crystal & system & method & remark & result \\
\hline
non-crystalline HfO$_2$ with 6.7 surface OH groups per square nanometer & reaction O-H* + Hf(NO3)4 → O-Hf(NO3)3* + HNO3 at a full inhibitor layer of aniline (bound by aniline + OH* → C6H6N* + H2O; 4.2 per nm²), 1.19 nm² surface unit cell, gas-phase pressure of 10 Pa & transition-state theory on rev-vdW-DF2//r²SCAN+rVV10 & not checked against measurements; a surface atom is drawn up, over an unknown barrier; from a constrained structure, not a true saddle; one patch of a glass that a learned potential made; the top may be a constrained point on the way into the layer; with estimated vibrations & log10 of the rate constant of the reaction from the adsorbed state in s⁻¹ (250 °C) -10.6 \\
TiN(111), with a full layer of O in the places of the next N, and H on one O in three, carrying the product of Ru(chd)(CO)3 → Ru(chd)(CO)2* + CO & H2 adsorbed, 0.93 nm² periodic slab model & optB88-vdW//r²SCAN+rVV10 & not checked against measurements & molecular adsorption energy (negative if bound) -0.15 eV \\
clean Ru(0001) surface & bis(cyclopentadienyl)nickel adsorbed on a full inhibitor layer of (dimethylamino)trimethylsilane (bound by SiMe3(NMe2) → SiC5H14N* + ½ H2; 1.9 per nm²), less one molecule per cell,, 1.57 nm² surface unit cell, gas-phase pressure of 10 Pa & transition-state theory on r²SCAN+rVV10 & not checked against measurements; with estimated vibrations & log10 of the equilibrium fractional coverage by the intact molecule, ignoring reactions (250 °C) 0.0 \\
clean W(110) surface & reaction C5H7N2* + H2O → IMe + OH* at a full inhibitor layer of 1,3-dimethylimidazol-2-ylidene (bound by IMe → C5H7N2* + ½ H2; 3.4 per nm²), 1.48 nm² periodic slab model & rev-vdW-DF2//r²SCAN+rVV10 & r2SCAN+rVV10 missed its lab check on layers' densities and losses & reaction energy (from the separated reactants to the separated products, with the surface annealed) 0.71 eV \\
non-crystalline SiO$_2$ with 4.1 surface OH groups per square nanometer & reaction O-H* + Si(nBu)(OH)3 → O-Si(nBu)(OH)2* + H2O (Si(nBu)(OH)3 = butyltrihydroxysilane), 1.45 nm² surface unit cell, gas-phase pressure of 10 Pa & transition-state theory on ωB97M-V//r²SCAN+rVV10 & r2SCAN+rVV10 missed its lab check on sticking probabilities; one patch of a glass that a learned potential made; the slab has a lower form; with estimated vibrations & Arrhenius activation energy of the reaction from the adsorbed state (250 °C) 1.23 eV; log10 of the reverse rate constant in s⁻¹ (250 °C) -2.7; log10 of the reaction probability per collision (250 °C) -7.7 \\
bare Cu(111) & reaction Ru(EtCp)2 → C14H17Ru* + H* (by C-H scission; Ru(EtCp)2 = bis(ethylcyclopentadienyl)ruthenium) at a full inhibitor layer of (dimethylamino)dimethyl(octyl)silane (bound by SiMe2(nOct)(NMe2) → SiC12H28N* + ½ H2; 1.3 per nm²), 1.48 nm² cell & optB88-vdW//r²SCAN+rVV10 & not checked against measurements; the inhibitors move aside, over an unknown barrier & reaction energy (from the separated reactants to the adsorbed products) 0.03 eV \\